Calculations on the dissociation of Al(CH3)2Cl* into Al(CH3)Cl* and CH3* on the Al-terminated Al3Ta(110) slab precovered by N(CH3)2 at 3.6 per nm² (slab cell with a surface area of 1.4 nm²) with RPBE//rev-vdW-DF2 (remark: the layer rearranges into a higher form than its reference, and a lower one may exist; the clean surface was searched harder than the layer; the clean surface's value is doubtful) yield an energy of the transition state less that on the clean surface, both relative to the gas of 1.84 eV.

With RPBE//rev-vdW-DF2, we obtain for the surface reaction SiH2I2* → SiH2I* + I* on CoSi (100), Co/Si-terminated, carrying 5.1 I per nm² beforehand (slab cell with a surface area of 1.17 nm²) (remark: the layer rearranges into a higher form than its reference, and a lower one may exist; the search may have missed a lower arrangement of the layer; only an estimate, as no saddle converged; it binds differently on the clean surface) an energy of the transition state less that on the clean surface, both relative to the gas of 3.99 eV.

With optB88-vdW//rev-vdW-DF2, we obtain for the formation of CH3O* and H* from CH3OH* on the Rh(111) slab with Cp preadsorbed at a surface density of 1.9 nm⁻² (slab cell with a surface area of 1.57 nm²) (remark: the same calculation in rev-vdW-DF2 missed its lab check on clean surfaces' barriers; it binds differently on the clean surface; the clean surface's cell may differ in width) an energy of the transition state less that on the clean surface, both relative to the gas of -0.07 eV.

Calculations on the surface reaction MoO2Cl2* → MoO2Cl* + Cl* on silicon-terminated tetragonal MoSi2(112) precovered with 4.0 N(CH3)2/nm² (slab cell with a surface area of 1.24 nm²) with r²SCAN+rVV10//rev-vdW-DF2 (remark: the same calculation in rev-vdW-DF2 missed its lab check on clean surfaces' barriers; the saddle has no imaginary mode on a rigid slab; the surface itself rearranges) yield an energy of the transition state less that on the clean surface, both relative to the gas of 0.26 eV.